Simulation summary

Calculations on Sn in place of one Ti atom 0.2 Å below the Si/Ti-terminated Ti5Si3(0001) surface with rev-vdW-DF2 (remark: this method missed its lab check on pure metals) yield a formation energy of substitutional Sn on the Ti site (relative to bulk solid α-Sn and Ti) of 0.06 eV and a ΔE_seg (this site minus the equivalent site at 5.1 Å depth) of -1.97 eV.
With BEEF-vdW on rescaled rev-vdW-DF2 geometries, we obtain for the Rh_W defect 4.4 Å below the W(110) surface (remark: the same calculation in rev-vdW-DF2 missed its lab check on pure metals) a reaction energy ΔE for host + Rh(s) → Rh-substituted host + W(s) of 0.85 eV.
Calculations on Ni substituting for one N atom 4.8 Å below the N-terminated (10-11) surface of TaN in the ε phase with r2SCAN+rVV10 on rescaled rev-vdW-DF2 geometries (remark: the same calculation in rev-vdW-DF2 missed its lab check on pure metals) yield a substitution energy (Ni taken from ferromagnetic solid Ni, N returned to gaseous NH3 minus 3/2 H2) of 5.93 eV.
With RPBE on rescaled rev-vdW-DF2 geometries, we obtain for the Mg_Si defect 3.3 Å beneath the Ni/Si-terminated (010) surface of NiSi (shortest axis b, longest axis c) (remark: the same calculation in rev-vdW-DF2 missed its lab check on pure metals) a reaction energy ΔE for host + Mg(s) → Mg-substituted host + Si(s) of 0.56 eV and a ΔE_seg (this site minus the equivalent site at 5.0 Å depth) of -0.19 eV.
Calculations on Nb in place of one Si atom 4.5 Å below the Mo/Si-terminated tetragonal MoSi2(110) surface with RPBE on rescaled rev-vdW-DF2 geometries (remark: the same calculation in rev-vdW-DF2 missed its lab check on pure metals) yield a reaction energy ΔE for host + Nb(s) → Nb-substituted host + Si(s) of 2.25 eV.
With PBEsol on r2SCAN geometries, we obtain for substitutional La on the Ta site in amorphous Ta50N32O18 (average over sites) (remark: not checked against measurements; a learned potential made the glass) a substitutional formation energy referenced to bulk La and bulk Ta of 1.12 eV.
With r2SCAN+rVV10 on rescaled rev-vdW-DF2 geometries, we obtain for the Sc_Si defect 3.0 Å beneath the Co/Si-terminated (100) surface of CoSi (remark: the same calculation in rev-vdW-DF2 missed its lab check on pure metals; the slab may have a lower magnetic state; the clean slab may be magnetic) a reaction energy ΔE for host + Sc(s) → Sc-substituted host + Si(s) of 0.99 eV.
Calculations on a substitutional Ga atom in the top layer of Ru(10-11) with RPBE on rescaled rev-vdW-DF2 geometries (remark: the same calculation in rev-vdW-DF2 missed its lab check on pure metals) yield an energy change on replacing one ruthenium atom with gallium drawn from gaseous GaH3 less 3/2 H2, the removed atom going to solid ruthenium of -2.67 eV and a ΔE_seg (this site minus the equivalent site at 4.4 Å depth) of -1.47 eV.
With r2SCAN+rVV10 on rescaled rev-vdW-DF2 geometries, we obtain for one Ag dopant atom occupying a lattice site in the surface plane of FM Ni(111) (remark: the same calculation in rev-vdW-DF2 missed its lab check on pure metals) an Ag-on-Ni substitutional formation energy E_form with chemical potentials from the elemental solids (Ni ferromagnetic) of 0.21 eV and a ΔE_seg (this site minus the equivalent site at 4.0 Å depth) of -1.13 eV.
With RPBE on r2SCAN geometries, we obtain for Au on Nb's site in amorphous Ni60Nb40 (mean over sites) (remark: not checked against measurements; a learned potential made the glass; only 2 sites gave a value) a substitutional formation energy referenced to bulk Au and bulk Nb of 0.13 eV.
With BEEF-vdW on rescaled rev-vdW-DF2 geometries, we obtain for the Si/Ti-terminated (131) surface of C54-type TiSi2 containing one S-on-Ti point defect 4.6 Å deep (unit cell with a < b < c, S leaves the site during geometry optimization) (remark: the same calculation in rev-vdW-DF2 missed its lab check on pure metals) a substitution energy of S for Ti (S referenced to gas-phase H2S minus H2, Ti to solid Ti) of 3.74 eV.
With r2SCAN+rVV10 on rescaled rev-vdW-DF2 geometries, we obtain for stepped Rh(211) with one Rh atom at a depth of 2.2 Å replaced by Zr (remark: the same calculation in rev-vdW-DF2 missed its lab check on pure metals; the slab may have a lower magnetic state) a reaction energy ΔE for host + Zr(s) → Zr-substituted host + Rh(s) of -2.66 eV and a ΔE_seg (this site minus the equivalent site at 4.5 Å depth) of -0.62 eV.